| Compound | Method | Energy relative to the P3121 phase [meV per atom] |
|---|---|---|
| trigonal selenium | DFT (LDA) | 0.00 |